Computed values

We ran r2SCAN+rVV10 on a free-standing (101) film of 8 cation layers cut from polar orthorhombic (Pca21) Hf0.5Zr0.5O2 (polar axis c, Hf and Zr in alternate planes, at -1.5% biaxial strain, with 1 × (OH⁻ added on the positive face and H⁺ added on the negative face) per 36 Å² cell) (remark: not checked against measurements) and found that its average bond distance in metal layer 7 counting from the positively polarised surface is 2.122 Å and its average bond distance in metal layer 8 counting from the positively polarised surface is 2.067 Å.
When an isolated slab with 8 metal-atom layers built from bulk ferroelectric Pca21 ZrO2 in the (101) orientation (polar c direction, ε∥ = -1.5% (biaxial), both faces bare, their signs taken from the polarization as cut) is calculated with r2SCAN+rVV10 (remark: not checked against measurements; the film left that phase as it relaxed, and what it became depends on the search), the average bond distance in metal layer 7 counting from the positively polarised surface is 2.114 Å and the average bond distance in metal layer 8 counting from the positively polarised surface is 2.092 Å.
We ran r2SCAN+rVV10 on an isolated slab with 8 metal-atom layers built from bulk ferroelectric Pca21 HfO2 in the (101) orientation (polar axis along c, 3 O replaced by NH on each surface per 36 Å² cell) (remark: not checked against measurements; it may have no barrier to the lower form; only metastable) and found that its average bond distance in metal layer 7 counting from the positively polarised surface is 2.135 Å and its average bond distance in metal layer 8 counting from the positively polarised surface is 2.085 Å.
We ran r2SCAN+rVV10 on a free-standing (110) film of 16 cation layers cut from rock salt (Fm-3m) GaN (bare) (remark: not checked against measurements) and found that its mean nearest-neighbor cation–anion distance in cation layer 7 from the surface (two-face average) is 2.105 Å and its mean nearest-neighbor cation–anion distance in cation layer 8 from the surface (two-face average) is 2.108 Å.